Computed values

Compound & Symmetry & Functional & Calculated Eg^dir [eV] \\
\hline
PaCs₂I₂Br₄ & C2/m & HSE & 3.24 \\